Task: estimate the r2SCAN+rVV10 result for the etch step (*Ge)2GeI2 → the surface without it + GeI2(g) (GeI2 leaving; once the site has reacted with 1 HI) on Ge(111) with every top Ge atom bearing a single H (in-plane supercell area: 1.25 nm2) (remark: the saddle may be that of another motion).
Answer: Ge-Ge distance at the transition state (a bond that the reaction breaks, shorter of two) 3.31 Å, Ge-Ge distance at the transition state (a bond that the reaction breaks, longer of two) 4.16 Å and minimum possible magnitude of the TS imaginary frequency 10 cm-1